Computed values

Rb5AgPu6Cl36 (space group R3)
functional: r2SCAN+U
remark: the magnetic order is undecided
max. atomic moment: 3.31 Bohr magnetons
magnetisation μ0M: 0.04 T
min(E_non-FM) − EFM: -1 meV per magnetic atom

Ag12Mo4O17 (space group P-4)
functional: r2SCAN+U
enthalpy of formation: -1.00 eV per atom

SrLaZnSbO6 (space group P-1)
functional: r2SCAN meta-GGA
mass density: 6.60 g cm⁻³
energy relative to competing phases: -4 meV/atom
cohesive energy Ec: 5.24 eV per atom

NiZnSi (space group F-43m), H in an interstitial position
functional: r2SCAN meta-GGA
binding energy for single-H insertion: -1.15 eV
volume change on inserting one H atom: 1.5 Å³
total magnetic moment of the cell with one extra H atom relative to the pristine cell: 0.00 Bohr magnetons

Ca3Mg2As2Te2 (space group R-3m)
functional: r2SCAN+rVV10
enthalpy of formation: -1.48 eV per atom

K3Cu3P2 (space group R-3m), H in an interstitial position
functional: the study of a defect (r2SCAN+rVV10, against HSE06's band edges)
E_f(defect) at EF = (EV + EC)/2 for the most favorable chemical potentials: 1.34 eV
formation energy of H_i⁺ at the VBM: 0.30 eV

Sr2CaO3 (space group P-3m1)
functional: r2SCAN meta-GGA
mass density: 4.56 g cm⁻³
energy relative to competing phases: 25 meV/atom
cohesive energy Ec: 5.39 eV per atom

hexagonal CsCdCl3
functional: r2SCAN+rVV10
net magnetization: 0.00 μB/atom

ZnSeO4 (space group Pnma)
functional: G0W0@r2SCAN (with r2SCAN's spin-orbit coupling added)
theoretical G0W0+SOC direct band gap: 5.45 eV
theoretical energy of the minimum direct gap above Eg in G₀W₀ with SO coupling: 0.04 eV

Cs23AlTh12Se36 (space group Cm)
functional: HSEsol
theoretical SOC-corrected band gap: 1.40 eV
mass density: 5.43 g cm⁻³
energy relative to competing phases: 22 meV/atom

Sc4InGa (space group P-6m2)
functional: r2SCAN meta-GGA
incompressibility: 74 GPa

Li2Ge2O5 (space group Ccc2)
functional: r2SCAN+rVV10
G: 38 GPa
modulus of elasticity: 96 GPa

CdBeTe2 (space group P-42c)
functional: r2SCAN+rVV10
enthalpy of formation: -0.45 eV per atom

B3Se2S (space group P-3m1)
functional: r2SCAN+rVV10
incompressibility: 54 GPa

orthorhombic Mo2NiB2
functional: r2SCAN meta-GGA
enthalpy of formation: -0.51 eV per atom

Na2Zr6C5 (space group P-3m1)
functional: r2SCAN+rVV10
remark: the magnetic order is undecided
net magnetization: 0.12 μB/atom

Ni2Au3Zn2Ga(001) (space group P4/mmm)
functional: r2SCAN meta-GGA
Ead of H using r²SCAN: 0.07 eV
Ead of O using r²SCAN: 2.02 eV
r2SCAN adsorption energy of H relative to that of O: -1.95 eV

Ni2PtCu2Al5 (space group P4/mmm)
functional: r2SCAN meta-GGA
mass density: 7.49 g cm⁻³
energy relative to competing phases: 74 meV/atom
cohesive energy Ec: 4.64 eV per atom
electronic density of states at the Fermi level N(EF): 0.24 per eV per atom

Rh2(TeO3)3 (space group P6_3/m)
functional: r2SCAN meta-GGA
enthalpy of formation: -0.98 eV per atom

CaIrSi(211) (space group P2_13)
functional: r2SCAN meta-GGA
specific surface energy: 1.22 J/m²

Na3Ca12Bi4Se3Br9 (space group Pm-3n)
functional: HSEsol
net magnetization: 0.00 μB/atom

Ca3SiO4(O2) (space group C2/c), (211) slab
functional: r2SCAN+rVV10
remark: about 0.4 eV less on a face of like energy
semilocal IP: 4.76 eV
depth of the conduction band minimum below the vacuum level in semilocal DFT: 0.16 eV

Na4Li3Ag2Mg3Te8(100) (space group P1)
functional: r2SCAN meta-GGA
specific surface energy: 0.32 J/m²

Ni20As17Te8(0001) (space group P-3m1), nonmagnetic calculation
functional: r2SCAN meta-GGA
specific surface energy: 0.05 J/m²

MgPt3O6 (space group Cmmm)
functional: r2SCAN meta-GGA
G: 78 GPa
modulus of elasticity: 209 GPa

MgV2O6 (space group Pbcn)
functional: r2SCAN+U, with faces that a learned potential relaxed and DFT didn't
5 nm particle formation energy from slabs optimized with a machine learning potential rather than DFT: -2.476 eV per atom

MoNi20Zn2B6 (space group Imm2), (011) surface
functional: r2SCAN meta-GGA
remark: on the second side of (011), next to Ni
dissociation barrier of adsorbed H2O (r2SCAN): 0.70 eV
H2O dissociation barrier starting from the gas-phase molecule at the r2SCAN level: 0.07 eV
r²SCAN co-adsorption energy of adjacent H2O fragments: -1.39 eV
ETS for H2O dissociation in r2SCAN: 0.07 eV

Ni2BeSi2 (space group P4/mmm)
functional: r2SCAN meta-GGA
theoretical bandgap energy: 0.00 eV

Sr18AgAu32 (space group Pmm2)
functional: r2SCAN+rVV10
⟨γ⟩_Wulff: 0.69 J/m²
largest {hkl} Wulff area fraction: 47 %
flatness of the Wulff construction: 2.1
degree of elongation of the equilibrium particle shape: 1.01
sphericity Ψ of the equilibrium particle shape: 0.83
5 nm particle formation energy: -0.548 eV per atom

CsSc2ThAsTe3 (space group P-3m1)
functional: r2SCAN meta-GGA
mass density: 6.11 g cm⁻³
energy relative to competing phases: 23 meV/atom
cohesive energy Ec: 4.51 eV per atom
electronic density of states at the Fermi level N(EF): 0.31 per eV per atom

Sn2SeI2 (space group R-3m)
functional: HSE06 hybrid DFT
theoretical bandgap energy: 1.11 eV

ZrRh2SnSb2 (space group P-4m2), (001) surface
functional: r2SCAN meta-GGA
remark: on (001), next to Rh
dissociation barrier of adsorbed H2 (r2SCAN): 0.27 eV
ETS for H2 dissociation in r2SCAN: -0.03 eV
r²SCAN co-adsorption energy of adjacent H2 fragments: -0.07 eV